Computed values

Q: What does transition-state theory on optB88-vdW//r²SCAN+rVV10 give for the reaction Hf(NMe2)4 → HfC8H24N4(H)* (in which the surface's O-H bond parts, with what it took from the surface in brackets; Hf(NMe2)4 = tetrakis(dimethylamido)hafnium) at a full inhibitor layer of butyltrihydroxysilane (bound by Si(nBu)(OH)3 + OH* → SiC4H11O3* + H2O; 4.2 per nm²), less one molecule per cell, on a-HfO₂ slab with 6.7 surface OH per nm² (lateral cell area 1.19 nm², under 10 Pa of gas) (remark: not checked against measurements; from a constrained structure, not a true saddle; one patch of a glass that a learned potential made; the product can fall back, so it assumes a further step that takes 1 s; the reference layer relaxed to a lower form; with estimated vibrations)?
A: The common logarithm of the net per-site reaction rate in s⁻¹ at 150 °C, competition from other reactions ignored is -0.8, the common logarithm of the net per-site reaction rate in s⁻¹ at 250 °C, competition from other reactions ignored is -4.6 and the common logarithm of the net per-site reaction rate in s⁻¹ at 350 °C, competition from other reactions ignored is -7.2.

Task: estimate the r²SCAN+rVV10 result for the reaction Ru(tmm)(CO)3 → C7H5O3Ru* + H* (by C-H scission; Ru(tmm)(CO)3 = tricarbonyl(trimethylenemethane)ruthenium) at a full inhibitor layer of FC6H4NH2 (bound by FC6H4NH2 → C6H5NF* + ½ H2; 2.5 per nm²) on bare Ru(0001) (1.57 nm² cell).
Answer: transition-state C–H distance (reacting atoms) 1.53 angstrom, transition-state H–Ru distance (reacting atoms) 1.81 angstrom and transition-state C–Ru distance (reacting atoms) 2.15 angstrom

Q: What does transition-state theory on r²SCAN+rVV10 give for the reaction Mo(CO)6 → Mo(CO)5* + CO* at a full inhibitor layer of thiophene (bound by thiophene → C4H3S* + ½ H2; 3.9 per nm²), less one molecule per cell, on pristine (100) surface of TiN (lateral cell area 1.78 nm², under 10 Pa of gas) (remark: not checked against measurements; the inhibitors move aside, over an unknown barrier; with estimated vibrations)?
A: The activation energy of the reaction from the adsorbed state, from the local Arrhenius slope at 250 °C is 1.04 eV, the log10 of the attempt frequency for reaction from the adsorbed state in s⁻¹ at 250 °C is 13.1, the log10(k/s⁻¹) from the adsorbed state at 250 °C is 3.0 and the log10 of the forward rate per site in s⁻¹ at 250 °C, ignoring the reverse reaction is -1.0.

Q: What does transition-state theory on optB88-vdW//r²SCAN+rVV10 give for TiI4 adsorbed on a full inhibitor layer of (dimethylamino)trimethylsilane (bound by SiMe3(NMe2) + H* → SiC3H9* + C2H7N; 0.7 per nm²) on methylated amorphous SiO₂ with 2.8 Si-CH₃/nm² and 1.4 OH/nm² (model of SiOCH) (lateral cell area 1.45 nm², under 10 Pa of gas) (remark: not checked against measurements; one patch of a glass that a learned potential made; the slab may have a lower form; with estimated vibrations)?
A: The log10 of the equilibrium fractional coverage by the intact molecule at 400 °C, ignoring reactions is -8.3.

Task: estimate the r²SCAN+rVV10 result for the reaction Hf(NMe2)4 → C8H23HfN4* + H* (by C-H scission; Hf(NMe2)4 = tetrakis(dimethylamido)hafnium) at a full inhibitor layer of aniline (bound by aniline → C6H6N* + ½ H2; 3.7 per nm²), less one molecule per cell, on bare Cu(110) (1.08 nm² cell).
Answer: transition-state C–H distance (reacting atoms) 1.78 angstrom, transition-state H–Cu distance (reacting atoms) 1.67 angstrom and transition-state C–Cu distance (reacting atoms) 2.71 angstrom

Task: estimate the rev-vdW-DF2//r²SCAN+rVV10 result for the reaction SiH3(NSi2H6) → SiH2(NSi2H6)* + H* at a full inhibitor layer of butanethiol (bound by BuSH → C4H9S* + ½ H2; 6.1 per nm²), less one molecule per cell, on W (110), bare (in-plane cell area 1.48 nm²) (remark: not checked against measurements; other bonds change too; the reference layer relaxed to a lower form).
Answer: ΔE, separated reactants → adsorbed products -1.71 eV

Task: estimate the transition-state theory on r²SCAN+rVV10 result for the reaction N-H* + MoCl5 → N-MoCl4* + HCl on Si(100)-(2×1), with one NH2 and one H on each dimer, and every NH2 on the same side of the row (1.18 nm² cell, gas at 10 Pa) (remark: this method missed its lab check on sticking probabilities; a higher saddle may lie on the way; the saddle covers only part of the step; the saddle may be that of another motion).
Answer: log10 of the reaction probability per surface collision at 250 °C 0.0

Q: What does transition-state theory on r²SCAN+rVV10 give for the reaction MoCl5 → MoCl4* + Cl* on non-crystalline Al₂O₃ with an areal fluorine density of 7.2 atoms nm⁻² (lateral cell area 1.11 nm², under 10 Pa of gas) (remark: this method missed its lab check on sticking probabilities; includes a rearrangement of the surface; one patch of a glass that a learned potential made; the adsorbed molecule has a nearly broken bond; the saddle may be that of another motion; the slab has a lower form; with estimated vibrations)?
A: The log10 of the attempt frequency for reaction from the adsorbed state in s⁻¹ at 250 °C is 12.1 and the log10(k/s⁻¹) from the adsorbed state at 250 °C is -0.3.